| compound | space group | system | functional | result | expt. |
|---|---|---|---|---|---|
| monoclinic ZrTa2Nb3N6 | Cm | -1.5% uniaxial strain along [001] | PET-MAD-S 1.6 (machine-learned potential) | strain-induced change in total energy 3.466 meV per atom; uniaxial tensile stress (negative in compression) -6.854 GPa | - |
| rhombohedral Nb3Mo3Al2 | R32 | +2% biaxial strain in the (0001) plane | PET-OMat-S (machine-learned potential) | strain-induced change in total energy 9.491 meV per atom; mean in-plane stress σ∥ (positive = tensile) 4.522 GPa | - |
| rutile SnO2 | P42/mnm | - | HSE06@PBE | calculated smallest direct gap 2.678 eV | band gap = 3.54 eV (tetragonal, 300 K) |
| trigonal ordered MgS0.5Se0.5 | P3m1 | +1% uniaxial strain along [0001] | PBEsol | lowest optical phonon frequency at Γ (imaginary shown as negative) 68.43 cm^-1; ε∞ (isotropic average) 4.432 | - |